Formula; System; Functional; Remark; Work function of the bare surface [eV]
clean RuO2(110) surface; ordered monolayer of the sulfonic acid C12H26O3S (R-SO3H → RSO3* + H*, R = dodecyl, H* on a surface anion), 2.55 × 10¹⁴ molecules/cm², 1 per cell; rev-vdW-DF2; "not checked against measurements; r2SCAN+rVV10's magnetism here may be an artefact"; 5.69
(111) face of bare aluminum; ordered monolayer of the carboxylic acid C7HF5O2 (R-COOH → RCOO* + ½ H2, R = pentafluorophenyl), 4.15 × 10¹⁴ molecules/cm², 2 per cell; rev-vdW-DF2; not checked against measurements; 4.23